DFT results

compound	symmetry	theory	remark	energy required to release Te as the elemental solid [eV per Te atom]
Mg3CaTe4	R-3m, No. 166	r²SCAN+rVV10	the crystal is unstable	1.96
ScLiTe2	R-3m, No. 166	r²SCAN	the crystal is unstable	1.91
Y2CaTe4	P2/m, No. 10	r²SCAN+rVV10	the crystal is unstable	1.48
Y2CaK2Te5	R3m, No. 160	r²SCAN+rVV10	the crystal is unstable	3.10